First-principles data

| crystal | system | functional | remark | overall reaction energy per atom removed [eV] |
|---|---|---|---|---|
| m-ZrO<sub>2</sub>(-111) fluorinated to 18.0 F per nm² | reaction Zr* + 4 F* + Si(CH3)3(OCH3)(g) → Zr vacancy + ZrF3(OCH3)(g) + SiF(CH3)3(g) at a top Zr atom (originally bonded to 6 F; already out on the surface, 6.4 Å from its lattice site), with surface reconstruction, 1.33 nm² surface cell | rev-vdW-DF2//r2SCAN+rVV10 | r2SCAN+rVV10 missed its lab check on which materials etch; the surface has many rebuilt forms, and lower ones may exist; the surface is metastable, as it has a lower form | 1.85 |